TiWSSe3 in P3m1, #156; LDA (remark: doubtful: it includes the strain energy of another functional's geometry); formation energy -0.83 eV per atom
CsRbLi2I4 in Imm2, +2% biaxial strain in the (100) plane, other dimensions held; rSCAN; energy relative to the unstrained cell 2.740 meV/atom; mean in-plane stress, positive in tension 0.514 GPa
HfNi2Si2 in I4/mmm, #139; GGA-PBEsol; volume 13.2 Å³ per atom
BaCN2 in R-3m, #166; rSCAN; calculated smallest direct gap 4.179 eV
Na2MgZnSTe2 in Cm; PET-OMAD-S (machine-learned potential); volume 26.6 Å³ per atom
Co2HfSi2 in I4/mmm, #139, +1.5% biaxial strain in the (100) plane, other dimensions held; optB88-vdW; density of states within about 0.2 eV of the Fermi level 0.554 states/eV per atom; energy relative to the unstrained cell 7.933 meV/atom; mean in-plane stress, positive in tension 6.149 GPa
SrCaS2 in R-3m, #166, +3% biaxial strain in the (10-10) plane; DD-RSH-CAM; calculated smallest direct gap 4.743 eV
LaIrAs2 in R-3m, #166; r²SCAN; lowest optical phonon at the zone centre (negative if imaginary) 96.21 cm⁻¹